crystal	case	functional	remark	smallest bond length d(W–W) [Å]	length of the longest tungsten–tungsten bond [Å]	shortest W–C_ads bond distance [Å]	d_max(W–C_ads) [Å]
bare W(110) slab	surface W atom (bonded to 10 W, and to 2 C of the adsorbate; level with the adsorbate-free surface's top heavy atom) beside intact adsorbed (2,4-dimethylpentadienyl)(ethylcyclopentadienyl)ruthenium, surface coverage 0.88 nm⁻²	r2SCAN+rVV10	partly dissociated, with a bond stretched by over 18%	2.66	3.20	2.22	2.25